Computed values

KH3Cu2P2O8F2 (C2/m)
functional: DD-RSH-CAM
theoretical gap between the highest occupied and lowest unoccupied levels: 8.199 eV
maximum site-projected spin moment: 0.890 Bohr magnetons

W3PN2 (R32)
functional: DFT (r2SCAN)
E_f: 0.00 eV/atom

hexagonal tungsten mononitride (P-6m2), Y_W, 1 in every 18 substituted
functional: hybrid DFT (HSE06)
remark: doubtful: the cells may differ in a second way, such as a distortion that only some of them made, so their differences needn't come from the stated change
substitution energy E_sub: -3.64 eV

Hf4S (P2/c), (001)-oriented surface, slab thickness = 5.7 Å
functional: DFT (r2SCAN)
work function: 3.37 eV

wurtzite cadmium oxide
functional: PBEsol+D3
E_f: -1.09 eV/atom
experiment: CdO (monteponite, Fm-3m): formation enthalpy -258.2 kJ/mol, or -1.338 eV/atom

Bi3InS6 (P21/m), (010) surface, 8.0 Å film
functional: SCAN+rVV10
electron affinity (EA): 4.31 eV

silver tricyanomethanide (AgC4N3) (Ima2), Pb_Ag, 1 in every 4 substituted
functional: rVV10
a-axis lattice constant: 7.920 Å
b-axis lattice constant: 9.735 Å
lattice constant c: 6.635 Å
average distance from the dopant site to its 3 nearest neighbors: 2.580 Å
atomic volume change ΔΩ/Ω0: 4.080 %

Nb4AsP3 (Cm), neutral As_P (site 5 of 6), 32-atom supercell
functional: hybrid DFT (HSE06)
DOS near EF (about ±0.4 eV): 0.154 states/eV per atom

RhIrBaP2 (I-4m2), (100)-oriented surface, slab thickness = 7.8 Å
functional: r²SCAN+SOC
remark: doubtful: it includes the strain energy of another functional's geometry
surface energy per unit area: 0.95 J/m2

CaSr2 (I4/mmm)
functional: hybrid DFT (HSE06)
remark: doubtful: it includes the strain energy of another functional's geometry
E_f: 0.02 eV/atom

Nb2W3Mo4 (P-3m1), (11-20) surface, 8.9 Å film
functional: r²SCAN+SOC
DOS near EF (about ±0.2 eV): 0.655 states/eV per atom

CoFe2B2 (P4/mbm)
functional: PET-OMat-S (machine-learned potential)
remark: without LO-TO splitting
highest-frequency Γ mode without LO–TO splitting: 706 cm^-1